1. gas-phase reaction AlH(CH3)I → Al(CH3) + HI: RPBE//PBE0-D3(BJ) (remark: the same calculation in ωB97M-V missed its lab check) molar enthalpy of reaction at 298 K 235.7 kJ mol⁻¹
2. the gas-phase reaction Ru(thd)2(CO)2 + NH3 → Ru(NH2)(thd)(CO)2 + Hthd, thd: 2,2,6,6-tetramethyl-3,5-heptanedionato: PBE0-D3(BJ) (remark: not checked against measurements) reaction enthalpy change, ΔH_rxn (298 K) 132.8 kJ mol⁻¹, reaction entropy ΔS_r (298 K, 1 bar) 68 J/(mol K)
3. gas-phase reaction InCl2(NEt2) → InHCl2 + EtN=CHMe: r2SCAN-D4//PBE0-D3(BJ) (remark: not checked against measurements) reaction enthalpy change, ΔH_rxn (298 K) 76.6 kJ mol⁻¹
4. gas-phase oxidative addition NbCp(CO)3 + HCl → NbHCpCl(CO)3: PBE0-D3(BJ)//ωB97X-D3(BJ) (remark: the same calculation in ωB97M-V missed its lab check on transition metals' reaction enthalpies) enthalpy change from reactants to products at 298 K -156.2 kJ mol⁻¹
5. gas-phase reaction Al(Me-amd)(CH3)2 → Al(CH3)3 + CH3NCNCH3, Me-amd: N,N'-dimethylacetamidinate: ωB97M(2)//PBE0-D3(BJ) (remark: not checked against measurements) molar enthalpy of reaction at 298 K 268.2 kJ mol⁻¹
6. gas-phase reaction Ru(MeCp)(dmpd) + H2 → Ru(MeCp)H + Hdmpd, dmpd: 2,4-dimethylpentadienyl: r2SCAN-D4//PBE0-D3(BJ) (remark: not checked against measurements) reaction enthalpy change, ΔH_rxn (298 K) 278.9 kJ mol⁻¹
7. the gas-phase reaction Ru(CH2CHCH2)2(cod) → Ru(CH2CHCH2)(cod) + CH2CHCH2, cod: 1,5-cyclooctadiene: ωB97M(2)//PBE0-D3(BJ) (remark: not checked against measurements; far from the other functionals) molar enthalpy of reaction at 298 K 296.2 kJ mol⁻¹
8. gas-phase reaction Hf(N(CH3)2)3Cp + cyclo[CH2SiH2CH2SiH2] → Hf(CH2SiH2CH2SiH2N(CH3)2)(N(CH3)2)2Cp, second reactant: a molecular model of a carbosilane ring of two Si; surface modeled: a low-k organosilicate: PBE0-D3(BJ)//ωB97X-D3(BJ) (remark: not checked against measurements) enthalpy change from reactants to products at 298 K -69.5 kJ mol⁻¹
9. gas-phase reaction SiH3(OMe) → SiH2 + MeOH: PBE0-D3(BJ) (remark: not checked against measurements) reaction enthalpy change, ΔH_rxn (298 K) 316.4 kJ mol⁻¹, reaction entropy ΔS_r (298 K, 1 bar) 149 J/(mol K)
10. gas-phase reaction Rh(tfac)3 + H2 → RhH(tfac)2 + Htfac, tfac: trifluoroacetylacetonato: PBE0-D3(BJ) (remark: not checked against measurements) reaction enthalpy change, ΔH_rxn (298 K) 57.1 kJ mol⁻¹, reaction entropy ΔS_r (298 K, 1 bar) 87 J/(mol K)
11. gas-phase protolysis Rh(Me-amd)(CO)2 + CH3OH → Rh(CH3O)(CO)2 + HMe-amd, HMe-amd: N,N'-dimethylacetamidine, Me-amd: N,N'-dimethylacetamidinate: PW6B95-D3(BJ)//ωB97X-D3(BJ) (remark: the same calculation in ωB97M-V missed its lab check on transition metals' reaction enthalpies) enthalpy change from reactants to products at 298 K 120.9 kJ mol⁻¹
12. the gas-phase reaction Ru(C2H5)Cp(CO) + B(OH)(OSiH3)2 → RuH(OB(OSiH3)2)(C2H5)Cp(CO), second reactant: a molecular model of boron's hydroxyl; surface modeled: silica: PBE0-D3(BJ)//ωB97X-D3(BJ) (remark: not checked against measurements; a species has a lower, rearranged form) enthalpy change from reactants to products at 298 K 36.5 kJ mol⁻¹
13. gas-phase reaction SbH2(OiPr) → SbH + iPrOH: ωB97M(2)//PBE0-D3(BJ) (remark: not checked against measurements) reaction enthalpy change, ΔH_rxn (298 K) 99.9 kJ mol⁻¹
14. the gas-phase reaction Mo(NtBu)2(OiPr)2 → Mo(NtBu)2H(OiPr) + Me2CO: PBE0-D3(BJ) (remark: not checked against measurements) reaction enthalpy change, ΔH_rxn (298 K) 144.0 kJ mol⁻¹, reaction entropy ΔS_r (298 K, 1 bar) 199 J/(mol K)
15. gas-phase reaction CHCCHCHCCH → CHCCCCCH + H2: rev-vdW-DF2//PBE0-D3(BJ) (remark: not checked against measurements) molar enthalpy of reaction at 298 K 136.4 kJ mol⁻¹
16. the gas-phase reaction SiF3(OiPr) → SiHF3 + Me2CO: ωB97M(2)//PBE0-D3(BJ) (remark: not checked against measurements) reaction enthalpy change, ΔH_rxn (298 K) 162.2 kJ mol⁻¹
17. gas-phase oxidative addition CoCp(CO) + CH3CH2I → Co(C2H5)CpI(CO): r2SCAN-D4//ωB97X-D3(BJ) (remark: the same calculation in ωB97M-V missed its lab check on transition metals' reaction enthalpies) enthalpy change from reactants to products at 298 K -123.9 kJ mol⁻¹
18. gas-phase reaction CH3CH(OH)CH2NCH2 → CH3CH(CH2)OH + CH2N: CCSD(T)//PBE0-D3(BJ) (remark: not checked against measurements) molar enthalpy of reaction at 298 K 316.1 kJ mol⁻¹
19. gas-phase reaction MoOCl4 + HOSiH2OSiH2OH → MoO(OSiH2OSiH2OH)Cl3 + HCl, second reactant: a molecular model of a pair of neighbouring silanols; surface modeled: silica: PBE0-D3(BJ)//ωB97X-D3(BJ) (remark: not checked against measurements; the new group bends back onto the metal, which a surface may not allow) enthalpy change from reactants to products at 298 K -51.9 kJ mol⁻¹
20. gas-phase oxidative addition of SiH2Cl2 to Ni(CO)3 to form Ni(SiH2Cl)Cl(CO)3: r2SCAN-D4//ωB97X-D3(BJ) (remark: the same calculation in ωB97M-V missed its lab check on transition metals' reaction enthalpies; a species has a lower, rearranged form; the path may end in a higher isomer of the product) enthalpy change from reactants to products at 298 K 50.2 kJ mol⁻¹
21. gas-phase oxygen transfer Ru(PhEt) + N2O → RuO(PhEt) + N2, PhEt: ethylbenzene: PBE0-D3(BJ)//ωB97X-D3(BJ) (ωB97X-V for some structures) (remark: the same calculation in ωB97M-V missed its lab check on transition metals' reaction enthalpies) enthalpy change from reactants to products at 298 K -300.4 kJ mol⁻¹
22. gas-phase reaction SiBr3CH3 → SiBr3 + CH3: r2SCAN-D4//PBE0-D3(BJ) (remark: not checked against measurements) molar enthalpy of reaction at 298 K 343.8 kJ mol⁻¹
23. gas-phase reaction cyclo[CH(SiI3)CHCHCHCH] → cyclo[CH(SiI2)CHCHCHCH] + I: r2SCAN+rVV10//PBE0-D3(BJ) (remark: not checked against measurements) molar enthalpy of reaction at 298 K 276.2 kJ mol⁻¹
24. gas-phase reaction Ti(nPr)(NMe2)3 → TiH(NMe2)3 + propene: ωB97M(2)//PBE0-D3(BJ) (remark: not checked against measurements) reaction enthalpy change, ΔH_rxn (298 K) 110.1 kJ mol⁻¹